Ca2LaTaO6 (C2/m), (010) surface, 5.9 Å film
functional: r2SCAN+D3(BJ)-ATM
surface energy σ: 1.1 J/m²

NaCl-type USb, (001) face, film 12.2 angstroms in thickness
functional: PET-OMat-S (machine-learned potential)
surface energy σ: 0.6 J/m²